DFT results

- first intermediate in the aqueous cleavage of the Ge-O bond of GeCl3-OGeH3 (a cluster model of GeO2) by H2O2 (keeping its O-O bond), 3 further explicit waters, etchant at 1 mol/L, associative path; at this point: adduct: B3LYP-D4/C-PCM Ge–O_LG distance (LG: leaving group) 1.780 Å
- third transition state in the aqueous cleavage of the Ge-O bond of GeCl(OH)2-OGeH3 (a cluster model of GeO2) by water, 3 further explicit waters, in pure water, associative path; at this point: H transfer: B3LYP-D4/C-PCM Ge–O_LG distance (LG: leaving group) 1.870 Å, magnitude of the imaginary wavenumber 574 cm-1
- second intermediate in the aqueous cleavage of the Ge-O bond of Ge(OH)2F-OSiH3 (a cluster model of SiGe's oxide) by HF with H3O⁺, 3 further explicit waters, etchant at 1 mol/L, its parts already together, associative path; at this point: adduct: B3LYP-D4/C-PCM Ge–O_LG distance (LG: leaving group) 1.768 Å
- second transition state in the aqueous cleavage of the Ge-O bond of GeF3-OSiH3 (a cluster model of SiGe's oxide) by HCl, 3 further explicit waters, etchant at 1 mol/L, its parts already together, associative path; at this point: Ge-O forms and H transfer: B3LYP-D4/C-PCM Ge–O_LG distance (LG: leaving group) 1.814 Å, magnitude of the imaginary wavenumber 51 cm-1, d(Ge–O) of the forming bond 3.270 Å, entering group–reaction centre–leaving group angle 70 degrees
- Ge(OH)3-OSi(OH)3(aq), reactant, before attack at the bond written as a dash: B3LYP-D4/C-PCM Ge–O_LG distance (LG: leaving group) 1.778 Å
- first transition state in the aqueous cleavage of the Ge-O bond of Ge(OH)3-OH by H2O2 (keeping its O-O bond), 3 further explicit waters, etchant at 1 mol/L, associative path; at this point: Ge-O forms and 2 H transfers: B3LYP-D4/C-PCM Ge–O_LG distance (LG: leaving group) 1.865 Å, magnitude of the imaginary wavenumber 574 cm-1, d(Ge–O) of the forming bond 1.982 Å, entering group–reaction centre–leaving group angle 176 degrees
- first transition state in the aqueous cleavage of the Ge-O bond of Ge(OH)2F-OGe(OH)3 (a cluster model of GeO2) by H2O2 (keeping its O-O bond), 3 further explicit waters, etchant at 1 mol/L, associative path; at this point: Ge-O forms and H transfer: B3LYP-D4/C-PCM Ge–O_LG distance (LG: leaving group) 1.754 Å, magnitude of the imaginary wavenumber 46 cm-1, d(Ge–O) of the forming bond 2.916 Å, entering group–reaction centre–leaving group angle 72 degrees
- third TS of the aqueous Ge(OGeH3)(OH)2-OGeH3 + HF reaction (Ge-O bond-breaking pathway, cluster model of GeO2), 3 further explicit waters, etchant at 1 mol/L, associative path; at this point: Ge-O breaks: B3LYP-D4/C-PCM Ge–O_LG distance (LG: leaving group) 2.633 Å, magnitude of the imaginary wavenumber 54 cm-1
- the second transition state in the aqueous cleavage of the Ge-O bond of GeH(GeH3)2-OH (a cluster model of germanium) by H2O2 (keeping its O-O bond), 3 further explicit waters, etchant at 1 mol/L, associative path; at this point: Ge-O breaks and 2 H transfers: B3LYP-D4/C-PCM Ge–O_LG distance (LG: leaving group) 2.019 Å, magnitude of the imaginary wavenumber 139 cm-1
- third transition state in the aqueous cleavage of the Ge-O bond of Ge(OH)3-OSiH3 (a cluster model of SiGe's oxide) by water, 3 further explicit waters, in pure water, associative path; at this point: H transfer: B3LYP-D4/C-PCM Ge–O_LG distance (LG: leaving group) 1.991 Å, magnitude of the imaginary wavenumber 528 cm-1
- the fourth transition state in the aqueous cleavage of the Ge-O bond of Ge(OH)3-OSiH3 (a cluster model of SiGe's oxide) by NH3, 3 further explicit waters, etchant at 1 mol/L, associative path; at this point: Ge-O breaks: B3LYP-D4/C-PCM Ge–O_LG distance (LG: leaving group) 2.538 Å, magnitude of the imaginary wavenumber 42 cm-1
- GeH3-OH(aq), reactant, before attack at the bond written as a dash: B3LYP-D4/C-PCM Ge–O_LG distance (LG: leaving group) 1.828 Å
- second intermediate in the aqueous cleavage of the Ge-O bond of Ge(OH)3-OSiH3 (a cluster model of SiGe's oxide) by H3PO4, 3 further explicit waters, etchant at 1 mol/L, associative path; at this point: adduct: B3LYP-D4/C-PCM Ge–O_LG distance (LG: leaving group) 2.034 Å
- gaseous Ge(O)H, name: hydridooxogermanium: ωB97X-D3(BJ) R_Ge–O 1.647 Å, R_Ge–H 1.591 Å, angle subtended at Ge by H and O 114 degrees
- Ge(OH)2F-OGe(OH)3 (GeO2 cluster model) + HF + H3O⁺ at TS1 of aqueous Ge-O bond cleavage, 3 further explicit waters, etchant at 1 mol/L, its parts already together, associative path; at this point: Ge-F forms: B3LYP-D4/C-PCM Ge–O_LG distance (LG: leaving group) 1.751 Å, magnitude of the imaginary wavenumber 78 cm-1, d(Ge–F) of the forming bond 2.677 Å, entering group–reaction centre–leaving group angle 83 degrees
- second transition state of Ge-O bond rupture in the wet etching of GeO2 by aqueous OH⁻ (cluster model Ge(OH)F2-OGe(OH)3), 3 further explicit waters, etchant at 1 mol/L, associative path; at this point: H transfer: B3LYP-D4/C-PCM Ge–O_LG distance (LG: leaving group) 1.787 Å, magnitude of the imaginary wavenumber 728 cm-1
- third intermediate in the aqueous cleavage of the Ge-O bond of Ge(OH)2F-OSiH3 (a cluster model of SiGe's oxide) by HF2⁻, 3 further explicit waters, etchant at 1 mol/L, associative path; at this point: adduct: B3LYP-D4/C-PCM Ge–O_LG distance (LG: leaving group) 2.061 Å
- gaseous Ge(OH)2⁻, doublet, anion of: dihydroxogermanium: ωB97X-D3(BJ) germanium–oxygen distance (centre to ligand) 1.893 Å, ∠O–Ge–O 95 degrees
- the intermediate in the aqueous cleavage of the Ge-O bond of GeH2(SiH3)-OH (a cluster model of SiGe) by acid hydrolysis with H3O⁺, 3 further explicit waters, etchant at 1 mol/L, associative path; at this point: adduct: B3LYP-D4/C-PCM Ge–O_LG distance (LG: leaving group) 2.467 Å